Simulation summary

a-SiO$_2$ with 4.1 OH/nm², etch step (*O)2SiF2 + HCl(g) + H2O(g) → (*O)SiClF2 + *OH + H2O(g) (HCl breaking the Si-O back bond, with H2O as the proton's relay; once the site has reacted with 1 HF), initial bond lengths at one Si site: Si–F 1.57 and 1.58 Å, Si–O 1.59 and 1.61 Å, cell area 1.45 nm² / ωB97M-V//r²SCAN+rVV10 with a CCSD(T) cluster correction (remark: not checked against measurements; a proton is already shared or passed in the adsorbed state; one patch of a glass that a learned potential made; one site of one small amorphous model; the surface is metastable, as it has a lower form) / pre-reaction coadsorption energy of both molecules, negative when bound -0.97 eV